Computed values

Calculations on hexagonal CoPd3 (P63/mmc, no. 194) with MEAM (force field) yield an enthalpy of mixing ΔH_mix with respect to pure P63/mmc cobalt and P63/mmc palladium of -87.67 meV atom⁻¹.